First-principles data

compound & space group & system & method & remark & ²⁹Si isotropic hyperfine coupling constant [MHz] & anisotropic ²⁹Si hyperfine constant b (A∥ = a + 2b) [MHz] \\
\hline
diamond cubic Si & - & B$_\text{Si}$–Co$_\text{i}$, charge 0, spin 1, about C3v symmetry, nucleus: Si with 4 Si at 2.36 to 2.39 Å and 1 Co at 2.79 Å, 2.79 Å from the atom with the most spin, mean of 3 alike & PBEsol on HSE06 geometries & the isotropic part lacks core polarization & -11.2 & -1.78 \\
4H-SiC & P63mc & Ti on Si's site next to a vacancy of C, 4H polytype, charge +1, spin 1/2, on the hexagonal site of C and the quasi-cubic site of Si, about Cs symmetry, nucleus: Si with 4 C at 1.88 to 1.93 Å, 4.79 Å from the atom with the most spin & r²SCAN on HSE06 geometries & the isotropic part lacks core polarization & -24.3 & -3.29 \\
quartz (SiO$_{2}$) & P3$_{2}$21 & Mg$_\text{Si}$–P$_\text{Si}$, charge 0, spin 1/2, about C1 symmetry, nucleus: Si with 4 O at 1.58 to 1.64 Å, 4.02 Å from the atom with the most spin & DD-PBE0 on HSE06 geometries & HSE06, which gave the structure, may spread the hole too far; the isotropic part lacks core polarization & 1.60 & -0.41 \\
beta-Si$_{3}$N$_{4}$ & - & V$_\text{Si}$–O$_\text{i}$, charge -3, spin 1/2, about Cs symmetry, nucleus: Si with 4 N at 1.73 to 1.75 Å, 2.86 Å from the atom with the most spin & HSE06 & the isotropic part lacks core polarization & 0.88 & -0.67 \\